Calculated properties

Experiment gives unstrained NiPdF6 (LiSbF6 type, R-3) a saturation moment per atom of 0.177 μB (4.2 K, magnetization vs 1/H). At the WC level, NiPdF₆ (R-3) (sheared by +0.75% between the [0001] and [11-20] axes) shows a total magnetic moment per atom of 0.25 μB/atom.